Calculations on rhombohedral AcN3Zn3 (space group R-3) with hybrid DFT (HSE06) yield a magnetic moment per atom of 0.0 μB per atom.

Calculations on tetragonal B2KRh2 (space group I4/mmm) with DFT (r2SCAN) yield a magnetic moment per atom of 0.0 μB per atom.

Calculations on monoclinic Cu2S4Tl2Zr (space group C2/m) with DFT (r2SCAN) yield a magnetic moment per atom of 0.0 μB per atom.

Calculations on BaMgSbAs (space group Imm2) with r2SCAN+rVV10 yield a magnetic moment per atom of 0.0 μB per atom.

Calculations on rhombohedral B3HY2 (space group R-3m) with DFT (r2SCAN) yield a magnetic moment per atom of 0.0 μB per atom.

With DFT (r2SCAN), we obtain for tetragonal AsBaBiCu (space group I4/mmm) a magnetic moment per atom of 0.0 μB per atom.

Calculations on Cs2KAl3F12 (space group R-3m) with DFT (r2SCAN) yield a magnetic moment per atom of 0.0 μB per atom.

Calculations on monoclinic Li3O4Ta (space group C2/m) with r2SCAN+rVV10 yield a magnetic moment per atom of 0.0 μB per atom.

With DFT (r2SCAN), we obtain for tetragonal AlIrLiMg (space group P4/nmm) a magnetic moment per atom of 0.0 μB per atom.

Calculations on orthorhombic HLiPd (space group Pmmm) with DFT (r2SCAN) yield a magnetic moment per atom of 0.0 μB per atom.

Calculations on rhombohedral Bi2CdPb (space group R-3m) with r2SCAN+rVV10 yield a magnetic moment per atom of 0.0 μB per atom.

With DFT (r2SCAN), we obtain for cubic Ba2BiO6Pb (space group Fm-3m) a magnetic moment per atom of 0.0 μB per atom.

With hybrid DFT (HSE06), we obtain for rhombohedral LaNaSe2 (space group R-3m) a magnetic moment per atom of 0.0 μB per atom.

With r2SCAN+rVV10, we obtain for rhombohedral AuNa3S2 (space group R-3c) a magnetic moment per atom of 0.0 μB per atom.

Calculations on BiSCl (space group Pmmn) with HSE06+D3 yield a magnetic moment per atom of 0.0 μB per atom.

Calculations on tetragonal F2HKZn (space group P4/mmm) with DFT (r2SCAN) yield a magnetic moment per atom of 0.0 μB per atom.

Calculations on tetragonal AuBaFS (space group P4_2/ncm) with r2SCAN+rVV10 yield a magnetic moment per atom of 0.0 μB per atom.

Calculations on rhombohedral Mn5O14Tl3 (space group R-3m) with r2SCAN+U yield a magnetic moment per atom of 0.7 μB per atom.

With DFT (r2SCAN), we obtain for tetragonal Au5Ge5LiMg4 (space group I-4) a magnetic moment per atom of 0.0 μB per atom.

Calculations on monoclinic F3H2NZn2 (space group Cm) with r2SCAN+rVV10 yield a magnetic moment per atom of 0.0 μB per atom.

With r2SCAN+rVV10, we obtain for tetragonal GeSTh (space group I4/mmm) a magnetic moment per atom of 0.0 μB per atom.

Calculations on hexagonal Lu3Pb3Pd2Pt (space group P-62m) with DFT (r2SCAN) yield a magnetic moment per atom of 0.0 μB per atom.

With DFT (r2SCAN), we obtain for hexagonal LaNi2 (space group P6/mmm) a magnetic moment per atom of 0.0 μB per atom.

Calculations on tetragonal Bi3CsIn4 (space group P4/mmm) with r2SCAN+rVV10 yield a magnetic moment per atom of 0.0 μB per atom.

Calculations on hexagonal LuN2Nb (space group P6_3/mmc) with DFT (r2SCAN) yield a magnetic moment per atom of 0.0 μB per atom.

Calculations on orthorhombic Na2O2Sn (space group P2_12_12_1) with r2SCAN+rVV10 yield a magnetic moment per atom of 0.0 μB per atom.

Calculations on cubic CdLiPt2 (space group Fm-3m) with DFT (r2SCAN) yield a magnetic moment per atom of 0.0 μB per atom.

Calculations on hexagonal AlZn (space group P6_3/mmc) with DFT (r2SCAN) yield a magnetic moment per atom of 0.0 μB per atom.

With DFT (r2SCAN), we obtain for zircon-type O4PrV (remark: 4f moments left out) a magnetic moment per atom of 0.0 μB per atom.

With DFT-PBE, we obtain for LaMg3NiIn (space group Cmcm) a magnetic moment per atom of 0.0 μB per atom.

Calculations on hexagonal NbPbS2 (space group P-6m2) with DFT (r2SCAN) yield a magnetic moment per atom of 0.0 μB per atom.

Calculations on CuIn3 (space group P4/mmm) with DFT (r2SCAN) yield a magnetic moment per atom of 0.0 μB per atom.